| Compound | Space group | System | Method | Remark | Result |
|---|---|---|---|---|---|
| C6 Hf1 Ta2 W3 | P4/mmm, no. 123 | - | DFT-LDA | doubtful: it includes the strain energy of another functional's geometry | ΔH_f -0.30 eV atom⁻¹ |
| Y2Sc2InN5 | Immm | - | CAM-B3LYP | - | calculated bandgap 4.95 eV |
| Nb1 S3 Te1 V1 | P3m1, no. 156 | - | SCAN+rVV10 | - | magnetic moment per atom 0.15 μ_B/atom |
| Lu1 Nb2 O8 Sc1 | I-4m2, no. 119 | - | r²SCAN | without LO-TO splitting | ω_max(Γ) 937 1/cm |
| In3Ga2AsBi4 | Imm2 | - | optB88-vdW | - | calculated bandgap 0.00 eV |
| AgCuCdSnSeS3 | P1 | - | PET-MAD-S 1.6 (machine-learned potential) | without LO-TO splitting | ω_max(Γ) 305 1/cm |
| Br6 Cs1 W1 | R-3m, no. 166 | +3% biaxial strain in the (0001) plane | SevenNet-l3i5 (machine-learned potential) | without LO-TO splitting | ω_max(Γ) 209 1/cm |
| Hf1 Ru1 Sn1 | F-43m, no. 216 | - | DFT-LDA | - | bulk modulus 161 GPa |